Relaxed structures from a DFT study of SiH2(NEt2)2 adsorbed on bare Cu2O(111)

They can include metastable forms and reference structures, such as a clean host or a free molecule. Learned potentials proposed many of the starting structures, and made any amorphous part.

A slab (8 C, 64 Cu, 22 H, 2 N, 32 O and 1 Si atoms), relaxed in r2SCAN+rVV10 with the first 48 atoms held:
129
Lattice="11.9648 0 0 -5.9824 10.3618 0 0 0 33" pbc="T T F"
O 3.5 1.739 5
O 9.482 1.739 5
O 0.509 6.92 5
O 6.491 6.92 5
Cu -1.04 2.603 5.627
Cu 4.942 2.603 5.627
Cu -4.031 7.784 5.627
Cu 1.951 7.784 5.627
Cu 3.378 0.077 5.687
Cu 9.361 0.077 5.687
Cu 2.124 2.662 5.716
Cu 8.107 2.662 5.716
Cu 0.387 5.258 5.687
Cu 6.369 5.258 5.687
Cu -0.867 7.843 5.716
Cu 5.116 7.843 5.716
O 0.505 3.472 6.111
O 6.487 3.472 6.111
O -2.486 8.653 6.111
O 3.496 8.653 6.111
Cu -2.011 4.684 6.224
Cu 3.971 4.684 6.224
Cu -5.002 9.865 6.224
Cu 0.98 9.865 6.224
O -0.15 0.395 7.472
O 5.833 0.395 7.472
O -3.141 5.576 7.472
O 2.841 5.576 7.472
Cu 0.05 3.676 7.914
Cu 6.032 3.676 7.914
Cu -2.941 8.857 7.914
Cu 3.041 8.857 7.914
Cu 1.334 1.229 8.211
Cu 4.325 1.218 8.158
Cu 7.316 1.229 8.211
Cu 10.307 1.218 8.158
Cu -1.658 6.41 8.211
Cu 1.334 6.399 8.158
Cu 4.325 6.41 8.211
Cu 7.316 6.399 8.158
Cu 2.772 3.872 8.253
Cu 8.754 3.872 8.253
Cu -0.219 9.053 8.253
Cu 5.763 9.053 8.253
O 2.842 2.11 8.836
O 8.824 2.11 8.836
O -0.149 7.291 8.836
O 5.833 7.291 8.836
O -0.284 3.925 9.727
O -3.274 8.758 9.746
O 2.758 9.072 9.745
O 5.834 3.772 9.764
Cu 4.308 4.702 10.272
Cu 1.243 4.782 10.34
Cu -4.685 9.837 10.288
Cu 4.275 9.966 10.333
Cu 5.741 2.026 10.396
Cu -0.208 2.197 10.399
Cu 2.79 7.343 10.415
Cu -1.804 9.667 10.434
Cu 1.204 9.856 10.393
Cu 2.765 1.812 10.65
Cu 7.307 4.542 10.624
Cu -1.758 4.692 10.574
Cu 5.705 6.989 10.647
Cu -3.239 7.07 10.564
Cu 8.889 2.095 10.654
Cu -0.172 7.266 10.667
O 5.627 0.287 11.04
O -0.165 0.44 10.953
O 2.8 5.583 10.955
O 8.73 5.415 11.461
Cu 2.99 4.368 12.389
Cu 5.863 9.572 12.387
O 2.667 1.439 12.466
O 8.962 2.042 12.483
O 5.501 6.588 12.456
O -0.116 7.281 12.506
Cu 7.209 2.619 12.737
Cu -1.428 2.985 12.734
Cu 6.391 0.189 12.781
Cu 8.951 0.23 12.821
Cu -0.017 5.446 12.778
Cu -1.855 7.851 12.82
Cu 1.47 8.194 12.757
Cu -3.55 10.011 12.822
Cu 1.35 2.658 12.851
Cu 5.477 4.794 12.879
Cu 7.016 7.531 12.897
Cu 4.222 7.842 12.872
Cu 4.188 2.357 12.955
Cu -2.724 5.362 13.289
O 0.063 3.755 13.434
O -3.475 8.345 13.503
O 2.946 8.927 13.518
O 5.682 3.138 13.58
H -0.875 10.081 14.133
H 8.262 2.866 14.67
H 6.792 0.16 14.763
C -0.207 10.166 15.022
H 0.598 8.183 15.104
H 7.731 6.691 15.248
H -1.343 3.686 15.274
H 7.255 5.006 15.267
N -2.632 5.344 15.289
H -0.058 5.911 15.304
H 5.332 0.581 15.646
C 8.655 2.911 15.688
C 7.944 5.727 15.716
N -1.387 8.09 15.734
C -0.102 8.796 15.68
H -2.669 9.746 15.7
C -2.244 3.977 15.82
H 9.104 1.94 15.907
Si -1.3 6.389 15.945
H -3.396 8.28 16.249
C -2.482 8.867 16.326
H 7.814 3.059 16.365
H 0.341 8.923 16.679
H -1.97 4.07 16.879
C 7.702 5.8 17.218
H -1.277 6.039 17.396
H 6.65 6.035 17.388
H 7.917 4.855 17.718
H -3.667 6.576 17.701
C -2.245 9.288 17.771
H -1.393 9.964 17.864
H -3.122 9.812 18.156
H -2.055 8.423 18.411

A slab (8 C, 64 Cu, 22 H, 2 N, 32 O and 1 Si atoms), relaxed in r2SCAN+rVV10 with the first 48 atoms held:
129
Lattice="11.9648 0 0 -5.9824 10.3618 0 0 0 33" pbc="T T F"
O 3.5 1.739 5
O 9.482 1.739 5
O 0.509 6.92 5
O 6.491 6.92 5
Cu -1.04 2.603 5.627
Cu 4.942 2.603 5.627
Cu -4.031 7.784 5.627
Cu 1.951 7.784 5.627
Cu 3.378 0.077 5.687
Cu 9.361 0.077 5.687
Cu 2.124 2.662 5.716
Cu 8.107 2.662 5.716
Cu 0.387 5.258 5.687
Cu 6.369 5.258 5.687
Cu -0.867 7.843 5.716
Cu 5.116 7.843 5.716
O 0.505 3.472 6.111
O 6.487 3.472 6.111
O -2.486 8.653 6.111
O 3.496 8.653 6.111
Cu -2.011 4.684 6.224
Cu 3.971 4.684 6.224
Cu -5.002 9.865 6.224
Cu 0.98 9.865 6.224
O -0.15 0.395 7.472
O 5.833 0.395 7.472
O -3.141 5.576 7.472
O 2.841 5.576 7.472
Cu 0.05 3.676 7.914
Cu 6.032 3.676 7.914
Cu -2.941 8.857 7.914
Cu 3.041 8.857 7.914
Cu 1.334 1.229 8.211
Cu 4.325 1.218 8.158
Cu 7.316 1.229 8.211
Cu 10.307 1.218 8.158
Cu -1.658 6.41 8.211
Cu 1.334 6.399 8.158
Cu 4.325 6.41 8.211
Cu 7.316 6.399 8.158
Cu 2.772 3.872 8.253
Cu 8.754 3.872 8.253
Cu -0.219 9.053 8.253
Cu 5.763 9.053 8.253
O 2.842 2.11 8.836
O 8.824 2.11 8.836
O -0.149 7.291 8.836
O 5.833 7.291 8.836
O 5.681 3.771 9.743
O -3.337 8.98 9.73
O 2.944 9.209 9.744
O -0.117 3.815 9.761
Cu -1.691 4.642 10.281
Cu 4.237 4.795 10.307
Cu -3.311 7.223 10.343
Cu 1.313 9.9 10.299
Cu 5.69 2.027 10.372
Cu 7.202 4.594 10.407
Cu 1.338 4.793 10.379
Cu -1.808 9.801 10.397
Cu 2.923 7.494 10.452
Cu -0.076 2.142 10.575
Cu -4.717 9.908 10.583
Cu 4.429 10.016 10.556
Cu 2.853 1.959 10.667
Cu 8.967 2.26 10.656
Cu 5.807 7.141 10.66
Cu 0.04 7.45 10.657
O 8.732 5.461 10.947
O 5.714 0.278 10.982
O 2.787 5.748 11.032
O -0.112 0.487 11.426
Cu -2.113 5.899 12.409
Cu 6.782 0.709 12.484
O 2.899 1.85 12.516
O 9.176 2.541 12.473
O 5.798 6.95 12.49
O 0.276 7.681 12.483
Cu 3.293 4.819 12.605
Cu 7.473 7.744 12.702
Cu 4.41 8.176 12.708
Cu 2.857 0.025 12.764
Cu 1.551 3.08 12.836
Cu -1.208 3.481 12.79
Cu -1.452 8.177 12.846
Cu 9.171 0.736 12.893
Cu 7.456 3.003 12.929
Cu 5.747 5.162 12.906
Cu 0.258 5.895 12.925
Cu 1.757 8.702 12.869
Cu 4.447 2.722 12.995
Cu -0.099 0.889 13.267
O -3.088 8.68 13.362
O 0.301 4.203 13.516
O 3.299 9.398 13.491
O 5.905 3.526 13.67
H 6.088 8.904 14.196
H 9.979 2.895 14.863
N -0.045 0.914 15.249
H 1.89 1.708 15.26
H 5.43 6.347 15.276
H 9.893 0.393 15.365
H 0.624 2.904 15.44
Si -5.443 9.559 15.454
H 4.055 8.398 15.633
H -3.99 9.69 15.67
C 0.943 1.913 15.766
C 10.569 1.073 15.89
C 10.012 2.482 15.875
H 3.841 5.962 15.947
C 4.794 6.454 16.159
H 8.989 2.461 16.255
H -1.376 3.17 16.493
C 4.575 7.929 16.474
N 5.824 8.659 16.718
H 10.629 0.715 16.924
H 5.271 5.919 16.983
C 1.152 1.88 17.272
H 3.91 8.04 17.338
H 1.918 2.609 17.541
H 1.494 0.9 17.613
H 0.245 2.136 17.822
C 6.453 8.447 18.014
H -4.481 8.811 17.956
H 6.526 7.372 18.215
H 5.713 10.215 19.031
C 5.737 9.133 19.173
H 4.708 8.783 19.27
H 6.248 8.923 20.115

A slab (8 C, 64 Cu, 22 H, 2 N, 32 O and 1 Si atoms), relaxed in r2SCAN+rVV10 with the first 48 atoms held:
129
Lattice="11.9648 0 0 -5.9824 10.3618 0 0 0 33" pbc="T T F"
O 3.5 1.739 5
O 9.482 1.739 5
O 0.509 6.92 5
O 6.491 6.92 5
Cu -1.04 2.603 5.627
Cu 4.942 2.603 5.627
Cu -4.031 7.784 5.627
Cu 1.951 7.784 5.627
Cu 3.378 0.077 5.687
Cu 9.361 0.077 5.687
Cu 2.124 2.662 5.716
Cu 8.107 2.662 5.716
Cu 0.387 5.258 5.687
Cu 6.369 5.258 5.687
Cu -0.867 7.843 5.716
Cu 5.116 7.843 5.716
O 0.505 3.472 6.111
O 6.487 3.472 6.111
O -2.486 8.653 6.111
O 3.496 8.653 6.111
Cu -2.011 4.684 6.224
Cu 3.971 4.684 6.224
Cu -5.002 9.865 6.224
Cu 0.98 9.865 6.224
O -0.15 0.395 7.472
O 5.833 0.395 7.472
O -3.141 5.576 7.472
O 2.841 5.576 7.472
Cu 0.05 3.676 7.914
Cu 6.032 3.676 7.914
Cu -2.941 8.857 7.914
Cu 3.041 8.857 7.914
Cu 1.334 1.229 8.211
Cu 4.325 1.218 8.158
Cu 7.316 1.229 8.211
Cu 10.307 1.218 8.158
Cu -1.658 6.41 8.211
Cu 1.334 6.399 8.158
Cu 4.325 6.41 8.211
Cu 7.316 6.399 8.158
Cu 2.772 3.872 8.253
Cu 8.754 3.872 8.253
Cu -0.219 9.053 8.253
Cu 5.763 9.053 8.253
O 2.842 2.11 8.836
O 8.824 2.11 8.836
O -0.149 7.291 8.836
O 5.833 7.291 8.836
O 5.641 3.805 9.732
O -3.384 8.989 9.685
O 2.918 9.199 9.74
O -0.105 3.774 9.77
Cu 5.653 2.057 10.348
Cu -1.661 4.63 10.309
Cu 4.211 4.844 10.312
Cu -3.263 7.225 10.301
Cu 1.295 9.899 10.314
Cu 7.171 4.623 10.369
Cu 1.335 4.773 10.4
Cu -1.853 9.813 10.363
Cu 2.867 7.492 10.461
Cu -4.784 9.895 10.525
Cu -0.072 2.111 10.632
Cu 4.402 9.992 10.565
Cu 2.84 1.972 10.678
Cu 8.968 2.232 10.664
Cu 5.854 7.218 10.675
Cu -0.063 7.481 10.668
O 5.674 0.293 10.922
O 8.732 5.449 10.878
O 2.753 5.762 11.076
O -0.139 0.435 11.462
Cu 6.631 0.754 12.484
O 2.907 1.797 12.527
O 9.117 2.465 12.496
Cu -2.431 5.925 12.524
O 5.971 7.172 12.517
O -0.056 7.723 12.509
Cu -4.274 8.089 12.527
Cu -1.888 8.278 12.501
Cu 3.34 4.809 12.606
Cu -3.229 10.238 12.55
Cu -1.314 3.502 12.745
Cu 4.467 8.258 12.717
Cu 9.028 0.634 12.834
Cu 1.562 3.068 12.773
Cu 5.812 5.354 12.83
Cu 1.533 8.628 12.785
Cu 4.456 2.718 12.927
Cu 7.41 3.035 12.877
Cu 0.024 5.914 12.859
Cu 0.28 0.028 13.27
O 0.255 4.192 13.36
O 3.114 9.279 13.386
O 5.859 3.678 13.529
H 10.228 1.639 14.559
H -3.198 8.455 14.553
H 5.931 7.767 14.804
H 2.866 0.951 15.026
H 0.748 2.18 15.031
N 0.446 0.096 15.245
C 10.642 1.922 15.532
O -3.279 8.719 15.495
H 4.467 9.745 15.499
C 0.132 1.518 15.649
H -1.394 3.008 15.617
C 5.739 8.067 15.836
Si -3.803 10.232 15.769
C 5.448 9.552 15.937
H 4.859 7.522 16.182
H 10.016 1.473 16.303
H 6.594 7.755 16.432
H 0.443 1.652 16.692
H 5.409 9.855 16.993
H 2.731 2.161 17.108
N 2.376 0.142 17.439
C 2.808 1.448 17.933
H -3.924 8.507 17.904
H -1.462 8.885 18.016
H 3.871 1.425 18.206
C -3.525 9.397 18.391
H 0.932 1.985 18.887
C -2.109 9.098 18.868
C 2 1.959 19.118
H -4.175 9.599 19.251
H 2.318 2.97 19.381
H -1.682 9.933 19.427
H -2.111 8.229 19.528
H 2.137 1.332 20.001

The free adsorbate (8 C, 22 H, 2 N and 1 Si atoms), relaxed in r2SCAN+rVV10:
33
pbc="F F F"
Si -0.045 0.078 -1.336
H -0.365 -1.065 -2.237
H 0.232 1.31 -2.128
C -1.451 -0.211 2.04
C -1.92 -0.417 0.604
N -1.351 0.544 -0.333
C -2.026 1.83 -0.409
C -3.296 1.809 -1.256
H -0.372 -0.356 2.108
H -1.681 0.797 2.389
H -1.938 -0.918 2.715
H -1.647 -1.427 0.28
H -3.015 -0.374 0.559
H -2.265 2.176 0.604
H -1.33 2.562 -0.827
H -4.013 1.077 -0.881
H -3.059 1.55 -2.289
H -3.784 2.787 -1.249
C 1.622 -2.759 0.521
C 1.92 -1.793 -0.621
N 1.306 -0.487 -0.446
C 1.965 0.408 0.498
C 3.225 1.063 -0.057
H 0.548 -2.943 0.593
H 1.961 -2.364 1.48
H 2.125 -3.716 0.361
H 3.006 -1.686 -0.738
H 1.557 -2.222 -1.558
H 1.247 1.183 0.788
H 2.205 -0.135 1.421
H 3.971 0.319 -0.339
H 2.988 1.655 -0.943
H 3.678 1.722 0.687

A slab (64 Cu and 32 O atoms), relaxed in r2SCAN+rVV10 with the first 48 atoms held:
96
Lattice="11.9648 0 0 -5.9824 10.3618 0 0 0 26" pbc="T T F"
O 3.5 1.739 5
O 9.482 1.739 5
O 0.509 6.92 5
O 6.491 6.92 5
Cu -1.04 2.603 5.627
Cu 4.942 2.603 5.627
Cu -4.031 7.784 5.627
Cu 1.951 7.784 5.627
Cu 3.378 0.077 5.687
Cu 9.361 0.077 5.687
Cu 2.124 2.662 5.716
Cu 8.107 2.662 5.716
Cu 0.387 5.258 5.687
Cu 6.369 5.258 5.687
Cu -0.867 7.843 5.716
Cu 5.116 7.843 5.716
O 0.505 3.472 6.111
O 6.487 3.472 6.111
O -2.486 8.653 6.111
O 3.496 8.653 6.111
Cu -2.011 4.684 6.224
Cu 3.971 4.684 6.224
Cu -5.002 9.865 6.224
Cu 0.98 9.865 6.224
O -0.15 0.395 7.472
O 5.833 0.395 7.472
O -3.141 5.576 7.472
O 2.841 5.576 7.472
Cu 0.05 3.676 7.914
Cu 6.032 3.676 7.914
Cu -2.941 8.857 7.914
Cu 3.041 8.857 7.914
Cu 1.334 1.229 8.211
Cu 4.325 1.218 8.158
Cu 7.316 1.229 8.211
Cu 10.307 1.218 8.158
Cu -1.658 6.41 8.211
Cu 1.334 6.399 8.158
Cu 4.325 6.41 8.211
Cu 7.316 6.399 8.158
Cu 2.772 3.872 8.253
Cu 8.754 3.872 8.253
Cu -0.219 9.053 8.253
Cu 5.763 9.053 8.253
O 2.842 2.11 8.836
O 8.824 2.11 8.836
O -0.149 7.291 8.836
O 5.833 7.291 8.836
O 5.779 3.703 9.744
O -0.383 3.999 9.7
O -3.327 9.054 9.725
O 2.853 8.947 9.761
Cu 1.205 4.738 10.318
Cu -1.909 4.902 10.277
Cu -1.724 9.803 10.287
Cu 4.305 9.965 10.31
Cu 5.859 1.959 10.364
Cu -0.365 2.305 10.448
Cu 4.304 4.586 10.415
Cu 2.85 7.207 10.379
Cu 1.346 9.757 10.438
Cu -4.768 10.015 10.393
Cu 7.19 4.652 10.477
Cu -3.335 7.373 10.509
Cu 8.715 1.875 10.663
Cu 2.535 2.256 10.662
Cu 5.783 7.114 10.667
Cu -0.324 7.44 10.67
O 5.798 0.22 11.008
O 2.791 5.462 10.979
O -0.254 0.574 11.055
O 8.567 5.655 11.193
Cu 4.638 0.738 12.409
O 8.662 1.598 12.501
O 2.171 2.509 12.488
O 5.796 6.948 12.511
O -0.477 7.698 12.507
Cu -2.509 4.907 12.629
Cu 1.96 5.783 12.633
Cu 5.314 9.922 12.605
Cu 7.076 2.542 12.762
Cu 3.929 2.984 12.842
Cu 5.691 5.125 12.754
Cu 7.093 8.228 12.827
Cu -2.051 8.641 12.816
Cu 2.278 0.699 12.896
Cu 10.138 2.65 12.872
Cu 0.653 3.518 12.858
Cu -0.409 5.916 13.024
Cu 4.256 7.789 13.044
Cu 1.24 8.085 13.014
Cu 2.852 10.203 12.993
O 5.602 3.421 13.338
O -3.599 9.347 13.443
O -0.946 4.191 13.529
O 2.804 8.564 13.753
